First-principles data

At the HSE level, the neutral Y self-interstitial in Y6Bi2Sb3Te [C2/m] (36 atoms per supercell) shows a density of states within about 0.4 eV of the Fermi energy of 0.331 states/eV per atom. According to HISS, a neutral vacancy on the Pd sublattice (site 2 of 4) in YPd9In2 [P4/mmm] (24 atoms per supercell) has a density of states within about 0.4 eV of the Fermi energy of 0.282 states/eV per atom. At the optB88-vdW+U+SOC level, Ni2In3 [P-3m1] shows a density of states within about 0.4 eV of the Fermi energy of 0.346 states/eV per atom. At the GGA-PBEsol level, Y3RhAlIn2Ge2 [Ama2] shows a density of states within about 0.4 eV of the Fermi energy of 0.323 states/eV per atom and a ΔH_mix relative to Y3RhAl3Ge2 (P-62m) and Y3RhIn3Ge2 (P-62m) of 2.476 meV/atom. At the TM level, Li substituting for Cu in Ag5Cu [P-3m1] (1 in 4) shows a density of states within about 0.4 eV of the Fermi energy of 0.257 states/eV per atom. According to r²SCAN, V substituting for Ir (site 2 of 2) in TaIr [Pmma] (8.33% V) has a density of states within about 0.4 eV of the Fermi energy of 0.709 states/eV per atom. At the r²SCAN level, Pt-site Ag (9-fold site) in HfPt2NiSi4 [Pm] (sublattice concentration 1/8) shows a density of states within about 0.4 eV of the Fermi energy of 0.342 states/eV per atom. According to optB88-vdW, Nb5Se4 [I4/m] has a density of states within about 0.4 eV of the Fermi energy of 0.564 states/eV per atom. At the r2SCAN+rVV10 level, Sr4Ag [Fmmm] shows a density of states within about 0.4 eV of the Fermi energy of 1.021 states/eV per atom. According to rev-vdW-DF2, Ta2ZnBrCl5 [Cm] (remark: doubtful: the average over energy may be far from the value at the Fermi level itself, and can even change the other way) has a density of states within about 0.4 eV of the Fermi energy of 0.346 states/eV per atom. At the DFT-LDA level, Pd-site Ni in FeSi-type PdAl (sublattice concentration 1/16) shows a density of states within about 0.4 eV of the Fermi energy of 0.281 states/eV per atom. At the r²SCAN level, a neutral vacancy on the Pt sublattice in Mn3Co4Pt [P4mm] (32 atoms per supercell) shows a density of states within about 0.4 eV of the Fermi energy of 0.838 states/eV per atom, an electron spin polarization in an energy window around EF of -22.03 %, a total magnetic moment per cell of 69.75 Bohr magnetons and a max. atomic spin moment ms of 3.327 Bohr magnetons. According to r²SCAN, Au-site W in yuanjiangite (AuSn) (sublattice concentration 1/16) has a density of states within about 0.4 eV of the Fermi energy of 0.421 states/eV per atom. According to GGA-PBEsol, Nb-site vanadium in Z phase (NbCrN) (with 25% vanadium) has a density of states within about 0.4 eV of the Fermi energy of 0.462 states/eV per atom. At the HSE level, Ni-site Sc in beta-NiAl (sublattice concentration 1/16) shows a density of states within about 0.4 eV of the Fermi energy of 0.339 states/eV per atom. According to rev-vdW-DF2, Te-site Br (site 2 of 2) in Pt3Se4Te2 [R3] (sublattice concentration 1/8) has a density of states within about 0.4 eV of the Fermi energy of 0.388 states/eV per atom.